Calculated properties

According to hybrid DFT (HSE06), Zr on the Ba site (ZrBa) in β-BaZrF6 has a transition level above valence band (+2/+1) of 6.58 eV, a transition level below conduction band (+2/+1) of 2.14 eV, a transition level above valence band (+1/0) of 7.49 eV and a transition level below conduction band (+1/0) of 1.22 eV.